Computed values

TiTaMnNi (F-43m) (-1% biaxial strain in the (001) plane) was studied in PET-MAD-S 1.6 (machine-learned potential), where its wavenumber of the lowest-lying optical phonon at the Brillouin zone centre (negative if imaginary) equals 35.64 cm⁻¹.
Within PBEsol, Yb4AgPt3Sb4 (P-43m) is found to have an average volume per atom of 23.5 A^3/atom.
Within r2SCAN+D3(BJ), BaZnOTe (P63mc) is found to have a hole effective mass mh* harmonically averaged over directions of 0.371 m0.
Within GW (G0W0 from r2SCAN), alpha-quartz GeO2 (P3121) (+2.25% shear strain between [1-100] and [11-20]) is found to have a computed band gap of 6.50 eV. In experiments on unstrained GeO2 (hexagonal, quartz type, P3121), the band gap is 6.6 eV.